PET-OMAD-S (machine-learned potential) predicts that Ba-site Ca in cubic BaZrO3 (space group Pm-3m, No. 221) (substituted fraction x = 1/7) has a substitutional energy of 0.65 eV.

rev-vdW-DF2 gives the (10-10) face of Mg3IrCu2 (space group P-3m1, No. 164) (3.8 Å thick film) a work function Φ of 3.16 eV.

DFT (PBEsol) gives In substituting for Zn (next to 4 Au, 4 Ir and 6 Zn) in Ir2AuZn3 (space group P4/mmm) (1 in 12) a density of states within about 0.4 eV of the Fermi energy of 0.315 states/eV per atom.

DFT (PBEsol) predicts that the (001) surface of Mg8AuAl2 (space group Immm) (21.4 Å film) has a surface energy per unit area of 0.78 J m-2.

PBEsol+DMFT gives Si-site Mn in Si2CN4 (space group Aea2, No. 41) (25% Mn doping) a max. long-lived d moment (PM state) of 2.939 μ_B and a maximum equal-time d-shell moment of 3.180 μ_B.

SCAN+rVV10 gives Mg4N2HF (space group Imma, No. 74) a cell volume per atom of 10.9 Å^3/atom.

hybrid DFT (HSE06) gives the (110) face of CrIr2Zn (space group P4/mmm, No. 123) (7.7 Å thick film) a computed VBM–CBM gap of 0.00 eV.

DFT (PBEsol) predicts that Co-site Cu (next to 4 Co, 2 Mn, 4 Ni and 2 Pt) in MnCo3PtNi3 (space group Pmm2, No. 25) (substituted fraction x = 1/12) has a density of states within about 0.4 eV of the Fermi energy of 1.346 states/eV per atom, a spin polarization near E_F of -24.74 %, a total spin moment m_s of the cell of 37.41 μ_B and a maximum site-projected spin moment of 2.924 μ_B.

DFT (r2SCAN) predicts that Nb-site W in Zr2Ti2NbN5 (space group R-3m, No. 166) (substituted fraction x = 1/4) has a substitutional energy of 2.51 eV.

DFT (r2SCAN) predicts that Zr5Te6 (space group P-3m1, No. 164) has a ΔE_f of -1.04 eV/atom.

SOGGA predicts that Ba6Zn6Ge3Sn2Si (space group P-62m) has a density of states within about 0.4 eV of the Fermi energy of 0.417 states/eV per atom.

DFT (PBEsol) predicts that BaGa3Al (space group I4mm, No. 107) has a ΔE_f of -0.43 eV/atom.

DFT (r2SCAN) gives Pt2SnBi (space group P-6m2) a density of states within about 0.4 eV of the Fermi energy of 0.408 states/eV per atom.

hybrid DFT (HSE06) gives Hf substituting for Ti in TiTa5 (space group P21/m) (1 in 4) a density of states within about 0.4 eV of the Fermi energy of 1.077 states/eV per atom.

In the lab, Au (fcc, Fm-3m) shows a mean surface energy of 1.4 J/m². OFR2 predicts that the (311) face of bcc Au (12.2 Å thick film) (remark: doubtful: it includes the strain energy of another functional's geometry) has a surface energy per unit area of 0.89 J m-2.

MACE-MPA-0 (machine-learned potential) predicts that TaVP2O10 (space group P4mm) has a Θ_D (elastic) of 487.6 K.

DFT (r2SCAN) predicts that Al-site Ni in BaCaCuAl (space group R3m, No. 160) (substituted fraction x = 1/7) has a cell parameter a of 4.359 Å, a unit-cell parameter c of 24.12 Å, a doped-site bond distance d_avg, averaged over the 3 nearest neighbours of 2.489 Å and a relative change in volume per atom of -1.424 %.

PET-OMAD-S (machine-learned potential) predicts that the (100) face of Y2Sc2Ge2N (space group I4/mmm, No. 139) (8.5 Å thick film) has a surface energy per unit area of 1.40 J m-2.

DFT (r2SCAN) gives the (100) face of ordered Sr0.8Ca0.2S (space group I4/mmm, No. 139) (4.2 Å thick film) a surface energy per unit area of 0.78 J m-2.

HSE12s predicts that the (010) face of MgHg2SSe2 (space group Cmc21, No. 36) (10.9 Å thick film) has a CBM depth below vacuum of 4.37 eV.

DFT (PBEsol) predicts that the (100) face of AgPb2ClBr4 (space group C2/m, No. 12) (5.9 Å thick film) has a mean nearest-neighbor separation of 2.727 Å, an extent of the slab's atomic coordinates along the surface normal of 4.404 Å and a min. internuclear distance of 2.478 Å.

HISS predicts that InGa4NAs4 (space group Cm) has a computed largest E_g near the Fermi energy of 0.487 eV and a computed electronic gap between occupied and empty levels of 0.487 eV.

PET-MAD-S 1.6 (machine-learned potential) predicts that a neutral Al vacancy (next to 4 Al, 2 Ir and 8 Sc) in Sc4IrAl3 (space group Pmmm) (32-atom cell, from the pure elements) has an energy of formation of 1.35 eV.

DFT (r2SCAN) gives neutral antisite Bi on the Pd sublattice in Ba5Pd2Bi (space group Fmmm, No. 69) (32-atom simulation cell, with respect to the elemental phases) an energy of formation of -1.50 eV.